First-principles data

HSE06 run on GaHf2N [P63/mmc], under uniaxial strain of +1.5% in the [1-100] direction finished: calculated energy gap = 0.00 eV
PBEsol run on SnCoCl5F [P1] finished: theoretical density = 3.723 g/cm³, average nearest-neighbour interatomic distance = 2.254 Å, lattice parameter along the a axis = 5.939 Å, length of lattice vector b = 5.969 Å, unit-cell parameter c = 6.304 Å, average distance between F and its 2 nearest neighbours = 2.090 Å